Crystal & Space group & System & Method & Density of electronic states g(E) within roughly 0.4 eV on either side of the Fermi level [states/eV per atom] \\
\hline
HfGe2 & P3212 & Ta substituting for Hf, 1 in 9 & DFT (PBEsol) & 0.339 \\
Al₂GaInSb₄ & #111 & - & BEEF-vdW & 0.396 \\